First-principles data

Q: What does r2SCAN give for orthorhombic Ag2PSe4 in Cmcm?
A: The shear modulus is 9.7 GPa, the Young's modulus is 26.7 GPa, the Poisson ratio is 0.37, the density is 5.52 g/cm³, the hydrostatic bulk modulus is 33.8 GPa and the universal anisotropy index is 0.41.

Task: estimate the r2SCAN+rVV10 result for orthorhombic La2Te5 (lanthanum telluride) in Cmcm.
Answer: shear modulus 24.9 GPa, Young's modulus 63.4 GPa, Poisson ratio 0.27, density 6.77 g/cm³, hydrostatic bulk modulus 44.1 GPa and universal anisotropy index 0.93